Simulation summary

amorphous La2Si2O7, reaction La-O + HCl → La-Cl + H-O of one molecule with one La-O bond, lowest found in a search over such bonds / r2SCAN+rVV10 (remark: this method missed its lab check on reaction energies; a learned potential made the glass; the search is unsure in glasses with a metal; the attacked bond doesn't fully break) / energy of the product minus that of the free molecule plus the empty glass -1.95 eV
SiFI3(ads) → SiI3(ads) + F(ads) on clean Si-terminated ZrSi2(021), axes c < a < b / optB88-vdW//rev-vdW-DF2 (remark: not checked against measurements) / energy change of the surface reaction, each species adsorbed on its own -0.98 eV